## CoAl2Si2 (space group C2/m), (001) surface, ending in Si over Al
r2SCAN results
outward displacement of the outermost Si atoms relative to the slab centre: 0.06 Å

## Na₃Al(HPO₄)(PO₄)(OH) (space group C2/m, monoclinic), (100) facet, terminated by a half-occupied layer of Na, with 2 O beneath
r2SCAN results
outward displacement of the outermost Na atoms relative to the slab centre: -0.12 Å

## WC-type RuB, (0001) facet, terminated by a half-occupied layer of B, with Ru beneath
r2SCAN results
outward displacement of the outermost B atoms relative to the slab centre: -0.30 Å

## Sr₂W₂N₅ (space group C2/m, monoclinic), (001) facet, N-terminated, with Sr beneath
r2SCAN results
outward displacement of the outermost N atoms relative to the slab centre: -0.12 Å